DFT results

crystal, case, functional, remark, result
amorphous SiO₂ with 4.1×10¹⁴ OH/cm², "reaction O-H* + Ru(tmm)(CO)3 → O-Ru(CO)3(tmm·H)* (Ru(tmm)(CO)3 = tricarbonyl(trimethylenemethane)ruthenium) at a full inhibitor layer of 1,3-dimethylimidazol-2-ylidene (bound by IMe + H* → C5H9N2*; 0.7 per nm²), 1.45 nm² periodic slab model", ωB97M-V//r2SCAN+rVV10, not checked against measurements; one patch of a glass that a learned potential made; the slab has a lower form, "ΔE‡ relative to the separated reactants 0.74 eV; Ea from the adsorbed state 1.49 eV; transition-state energy difference between the inhibited and uninhibited surfaces (inhibited − uninhibited, each at its best site) 0.61 eV; final-state energy with products adsorbed, relative to reactants at infinite separation -0.64 eV"
bare W(110), "reaction [C5H14NSi]* + HfCp(OMe)3 → OMe* + [C5H14NSi]Hf(C5H5)(OMe)2* (HfCp(OMe)3 = (cyclopentadienyl)trimethoxohafnium) at a full inhibitor layer of (dimethylamino)trimethylsilane (bound by SiMe3(NMe2) → SiC5H14N* + ½ H2; 2.0 per nm²), 1.48 nm² cell", r2SCAN+rVV10, not checked against measurements, "ΔE‡ relative to the separated reactants 1.69 eV; Ea from the adsorbed state 2.39 eV; final-state energy with products adsorbed, relative to reactants at infinite separation 0.66 eV"
bare Ru(0001) slab, "reaction [C6H5N]H* + Hf(NEtMe)4 → [C6H5N]Hf(NEtMe)3* + HNEtMe (Hf(NEtMe)4 = tetrakis(ethylmethylamido)hafnium) at a full inhibitor layer of aniline (bound by aniline → C6H6N* + ½ H2; 1.9 per nm²), 1.57 nm² periodic slab model", r2SCAN+rVV10, not checked against measurements, "ΔE‡ relative to the separated reactants -0.59 eV; Ea from the adsorbed state 0.60 eV; final-state energy with products adsorbed, relative to reactants at infinite separation -1.57 eV; reaction energy from the separated reactants to the separated products -0.94 eV"
"amorphous Si₃N₄, surface groups: 4.3 NH₂/nm² + 4.3 NH/nm²", "reaction [C5H7O2]* + Hf(OiPr)4 → OiPr* + [C5H7O2]Hf(OiPr)3 (Hf(OiPr)4 = tetraisopropoxohafnium) at a full inhibitor layer of acetylacetone (enol) (bound by Hacac + NH2* → C5H7O2* + NH3; 3.4 per nm²), less one molecule per cell,, 1.16 nm² periodic slab model", rev-vdW-DF2//r2SCAN+rVV10, not checked against measurements; its edge-sharing tetrahedra may be unusually reactive; one patch of a glass that a learned potential made; the slab has a lower form, "ΔE‡ relative to the separated reactants 1.88 eV; final-state energy with products adsorbed, relative to reactants at infinite separation -0.38 eV; reaction energy from the separated reactants to the separated products -0.50 eV"